Calculated properties

- low-density amorphous InGaZnO4 (5.53 g/cm³), Ga atom (bonded to 4 O at 1.81 to 1.89 Å), defect-free quenched configuration #6: r2SCAN with semicore states (remark: such values missed their lab check; a learned potential made the glass) NQCC C_Q for Ga-71 14.6 MHz